CaYCuSe3 (Cmcm) | DFT (LDA) | calculated band gap: 0.99 eV
ordered Ba2SnSe0.5S3.5 (P1) | DFT-PBEsol | mean electronic relative permittivity: 5.385 | long-wavelength refractive index (mean over directions): 2.321
ZnTa2N4 (Fd-3m) | DFT-HSE06 | volume: 11.9 Å³ per atom
Fe2Ga2S5 (P-3m1) | rVV10 (remark: not the ground state) | volume: 19.3 Å³ per atom
SnCoGe (F-43m) | PET-OMat-S (machine-learned potential) | volume: 17.4 Å³ per atom
TaRuRhCu (Pmmm) | HISS | calculated band gap: 0.00 eV
Heusler MnFe2Si | AM05 | density of states within about 0.2 eV of the Fermi level: 1.003 states/eV per atom | mean Fermi velocity: 1.346 10⁵ m/s | spin polarisation near the Fermi level: 97.54 % | largest spin moment on one atom: 2.452 μB
CuAl (Pm-3m), +2.4% (001) biaxial strain | DFT (LDA) | lowest optical phonon at the zone centre (negative if imaginary): 249.6 cm⁻¹
CsLiMgO2 (C2/m) | DFT-PBEsol | volume: 15.0 Å³ per atom
BaGe2Br6 (C2/m) | DFT-HSE06 | calculated smallest direct gap: 3.372 eV
RhPdZnIn (Cmm2) | DFT (LDA) | density of states within about 0.4 eV of the Fermi level: 0.342 states/eV per atom
D03 Mg3Y (Fm-3m) | rSCAN | volume: 24.4 Å³ per atom